Simulation summary

Formula; Space group; Method; Result
C26H22O10; P-1, #2; r2SCAN+rVV10; "average partial charge on carbon by Bader partitioning 0.32 e; average partial charge on hydrogen by Bader partitioning 0.18 e; average partial charge on oxygen by Bader partitioning -1.23 e"
SmLiGe; P-62m, #189; r2SCAN; "average partial charge on lithium by Bader partitioning 0.84 e; average partial charge on samarium by Bader partitioning 1.42 e; average partial charge on germanium by Bader partitioning -2.26 e"
RhIr2Ga4; I4/mmm; r2SCAN; "average partial charge on rhodium by Bader partitioning -0.70 e; average partial charge on iridium by Bader partitioning -1.06 e; average partial charge on gallium by Bader partitioning 0.71 e"
thallium nickelate; P21/c, #14; r2SCAN+U; "average partial charge on thallium by Bader partitioning 1.65 e; average partial charge on nickel by Bader partitioning 1.46 e; average partial charge on oxygen by Bader partitioning -1.04 e"
Zn2Au10Ca; Fmmm, #69; r2SCAN; "average partial charge on calcium by Bader partitioning 1.52 e; average partial charge on gold by Bader partitioning -0.27 e; average partial charge on zinc by Bader partitioning 0.60 e"
VPt5P; P4/mmm; r2SCAN; "average partial charge on vanadium by Bader partitioning 1.42 e; average partial charge on platinum by Bader partitioning -0.35 e; average partial charge on phosphorus by Bader partitioning 0.31 e"
Ca5Ag; Pnma; r2SCAN; "average partial charge on calcium by Bader partitioning 0.67 e; average partial charge on silver by Bader partitioning -3.36 e"
Hf3CP2; P-3m1, #164; r2SCAN; "average partial charge on hafnium by Bader partitioning 1.88 e; average partial charge on carbon by Bader partitioning -2.18 e; average partial charge on phosphorus by Bader partitioning -1.73 e"
Pd4YLa; F-43m, #216; r2SCAN; "average partial charge on lanthanum by Bader partitioning 1.36 e; average partial charge on yttrium by Bader partitioning 1.65 e; average partial charge on palladium by Bader partitioning -0.75 e"
AmZnLaRaO5; Fmmm, #69; r2SCAN; "average partial charge on radium by Bader partitioning 1.58 e; average partial charge on lanthanum by Bader partitioning 2.07 e; average partial charge on zinc by Bader partitioning 1.20 e; average partial charge on americium by Bader partitioning 2.02 e; average partial charge on oxygen by Bader partitioning -1.37 e"
MnAgCs2Se4; Fddd, #70; r2SCAN+rVV10; "average partial charge on cesium by Bader partitioning 0.80 e; average partial charge on silver by Bader partitioning 0.25 e; average partial charge on manganese by Bader partitioning 1.00 e; average partial charge on selenium by Bader partitioning -0.71 e"
SnAg2BaSe2S2; C2, #5; r2SCAN+rVV10; "average partial charge on silver by Bader partitioning 0.33 e; average partial charge on barium by Bader partitioning 1.52 e; average partial charge on tin by Bader partitioning 1.44 e; average partial charge on selenium by Bader partitioning -0.85 e; average partial charge on sulfur by Bader partitioning -0.96 e"
Au2PtPd5; Pbam, #55; r2SCAN; "average partial charge on palladium by Bader partitioning 0.08 e; average partial charge on platinum by Bader partitioning -0.15 e; average partial charge on gold by Bader partitioning -0.11 e"
Ir2RuMg2Sc5; P4/mbm, #127; r2SCAN; "average partial charge on scandium by Bader partitioning 1.41 e; average partial charge on magnesium by Bader partitioning 0.63 e; average partial charge on ruthenium by Bader partitioning -2.70 e; average partial charge on iridium by Bader partitioning -2.80 e"
Ba6TeS4; Cmcm, #63; r2SCAN+rVV10; "average partial charge on barium by Bader partitioning 1.30 e; average partial charge on tellurium by Bader partitioning -1.49 e; average partial charge on sulfur by Bader partitioning -1.52 e"
U2RaRb2O7; I4/mmm, #139; r2SCAN+U; "average partial charge on rubidium by Bader partitioning 0.85 e; average partial charge on radium by Bader partitioning 1.62 e; average partial charge on uranium by Bader partitioning 2.78 e; average partial charge on oxygen by Bader partitioning -1.27 e"
Al12GaZn6; R-3, #148; r2SCAN; "average partial charge on zinc by Bader partitioning -0.47 e; average partial charge on gallium by Bader partitioning -0.84 e; average partial charge on aluminum by Bader partitioning 0.30 e"
WOF3; C2/m; r2SCAN+U+rVV10; "average partial charge on tungsten by Bader partitioning 3.07 e; average partial charge on oxygen by Bader partitioning -1.04 e; average partial charge on fluorine by Bader partitioning -0.68 e"
AuAgPtY; F-43m, #216; r2SCAN; "average partial charge on yttrium by Bader partitioning 1.83 e; average partial charge on platinum by Bader partitioning -1.08 e; average partial charge on silver by Bader partitioning 0.03 e; average partial charge on gold by Bader partitioning -0.78 e"
Al14Ti; P42/mnm, #136; r2SCAN; "average partial charge on titanium by Bader partitioning 0.79 e; average partial charge on aluminum by Bader partitioning -0.06 e"
Sn5TeS4; C2/m; r2SCAN+rVV10; "average partial charge on tin by Bader partitioning 0.98 e; average partial charge on tellurium by Bader partitioning -0.71 e; average partial charge on sulfur by Bader partitioning -1.04 e"
SnAuTlTe2; P2/c, #13; r2SCAN+rVV10; "average partial charge on thallium by Bader partitioning 0.45 e; average partial charge on gold by Bader partitioning -0.42 e; average partial charge on tin by Bader partitioning 0.77 e; average partial charge on tellurium by Bader partitioning -0.40 e"
C18H16N2S3; C2/c, #15; r2SCAN+rVV10; "average partial charge on carbon by Bader partitioning 0.07 e; average partial charge on hydrogen by Bader partitioning 0.06 e; average partial charge on nitrogen by Bader partitioning -1.28 e; average partial charge on sulfur by Bader partitioning 0.14 e"
YI4; C2/m, #12; r2SCAN+rVV10; "average partial charge on yttrium by Bader partitioning 1.97 e; average partial charge on iodine by Bader partitioning -0.49 e"